Computed values

1. m-zirconium oxide, carbon–hafnium defect pair (C_O–Hf_Zr), charge +1, spin 1/2, on the O site with 3 Zr at a mean 2.09 Å, about C1 symmetry, nucleus: Zr with 7 O at 2.04 to 2.29 Å, 3.15 Å from the atom with the most spin: r2SCAN on HSE06 geometries quadrupole coupling eQVzz/h of ⁹¹Zr -27.4 MHz, net spin on the atom (in its Voronoi cell) 0.013 electrons
2. HfZrO4 (Pc), Ga on Hf's site next to Y on Zr's site, polar orthorhombic phase, Hf and Zr in alternate (001) planes, charge -1, spin 1/2, about C1 symmetry, nucleus: Zr with 7 O at 2.00 to 2.30 Å, 3.15 Å from the atom with the most spin: r2SCAN on HSE06 geometries (remark: this charge is never the stable one) quadrupole coupling eQVzz/h of ⁹¹Zr 43.0 MHz, net spin on the atom (in its Voronoi cell) -0.004 electrons